Computed values

Formula, Case, Theory, Remark, C_Q(¹⁷O) [MHz]
amorphous In-Ga-Zn-O (In:Ga:Zn = 5:1:3), "O atom (bonded to 2 In, 1 Ga and 1 Zn; 2.54 Å from the defect) at interstitial H (charge -1; as H on metal; nearest metals In at 1.8 Å, Ga at 2.0 Å, Ga at 2.6 Å, Zn at 2.8 Å and In at 3.4 Å)", LAK on r²SCAN geometries, such values missed their lab check; a learned potential made the glass; usually not the lowest form at this charge, 2.48
amorphous In-Ga-Zn oxide (In:Ga:Zn = 1:3:6), "O atom (bonded to 4 Zn; 2.79 Å from the defect) at interstitial H (charge -1; as H on metal; nearest metals Zn at 1.6 Å, Zn at 1.7 Å, Zn at 2.7 Å, Zn at 3.0 Å and Zn at 3.0 Å)", LAK on r²SCAN geometries, such values missed their lab check; a learned potential made the glass; usually not the lowest form at this charge, -2.34